## VP2 (No. 12)
SG4 results
computed energy band gap: 0.00 eV

## MgY2F8 (No. 12)
revPBE0 results
computed Eg^dir: 10.52 eV

## Ir2NiPt2 (R-3m)
PET-OMat-S (machine-learned potential) results
formation energy from the elements: 0.00 eV/atom

## Nb4V2Mo3 (P-3m1)
MACE-MPA-0 (machine-learned potential) results
lowest zone-center optical phonon frequency (negative if imaginary): 120.9 cm^-1

## FeAu (No. 129)
HSE06 results
magnetization M: 1.63 μ_B/atom

## Cu2InBTe2Se2 (No. 1)
HSEsol results
hole effective mass mh* harmonically averaged over directions: 0.260 m0
highest Γ-point phonon frequency of the simulation cell: 559.4 cm^-1

## BiSb3Te6 (No. 6)
rVV10 results
formation energy from the elements: -0.15 eV/atom

## Sr2OIBr (No. 46)
LDA results
average electron effective mass: 0.30 m0